First-principles data

clean Mo(110), surface Mo atom (bonded to 10 Mo, and to 2 C of the adsorbate; 0.2 Å above the adsorbate-free surface's top heavy atom; one of 2 alike) beside intact adsorbed tricarbonyl(2,3-dimethylbutadiene)ruthenium, θ = 0.89 nm⁻²
functional: PBEsol ΔSCF on r2SCAN+rVV10 geometries
remark: its lab check passed, but had no case like this; at best metastable, as a reacted form is lower
EB(Mo 3d5/2) (EF = 0, calibrated to one experimental line): 227.90 eV
Mo 3d5/2 relative binding energy (substrate line set to zero): 0.00 eV

clean Ir(111), Mo atom (bonded to O and 4 Cl, and to 2 Ir of the surface) of intact adsorbed MoOCl4, θ = 0.98 nm⁻²
functional: RPBE ΔSCF on r2SCAN+rVV10 geometries
remark: its lab check passed, but had no case like this; partly dissociated, with a bond stretched by over 18%; its calibration, in a metal, may not carry over; at best metastable, as a reacted form is lower; less sure for a transition metal in a compound
EB(Mo 3d5/2) (EF = 0, calibrated to one experimental line): 229.22 eV

gaseous tetrakis(dimethylamido)molybdenum (Mo(NMe2)4), Mo atom (bonded to 4 N), molecule in isolation
functional: HSE06 ΔSCF on r2SCAN+rVV10 geometries
remark: its lab check passed, but lacked some of these elements; its calibration, in a metal, may not carry over; less sure for a transition metal in a compound
EB(Mo 3d5/2) (E_vac = 0, calibrated to one experimental line): 234.02 eV

clean Co(0001), Mo atom (in F5Mo; bonded to 5 F, and to Co of the surface) of the adsorbed product of the step MoF6 → MoF5* + F*, θ = 1.19 nm⁻²
functional: RPBE ΔSCF on r2SCAN+rVV10 geometries
remark: its lab check passed, but had no case like this; its calibration, in a metal, may not carry over; the product may have lower forms; about the mean of a spin-split line; less sure for a transition metal in a compound
EB(Mo 3d5/2) (EF = 0, calibrated to one experimental line): 229.38 eV

bare W(110), Mo atom (in C8H22MoN4; bonded to H and 4 N, and to 2 W of the surface) of reacted Mo(NMe2)4 (split into C8H22MoN4 (on W) and 2 × H (on W)), coverage 0.88 per nm²
functional: RPBE ΔSCF on r2SCAN+rVV10 geometries
remark: its lab check passed, but had no case like this; its calibration, in a metal, may not carry over; other products may be lower; less sure for a transition metal in a compound
EB(Mo 3d5/2) (EF = 0, calibrated to one experimental line): 228.05 eV